Computed values

1. Fe₂Al (P3̄m1): MACE-MPA-0 (machine-learned potential) bulk modulus 178 GPa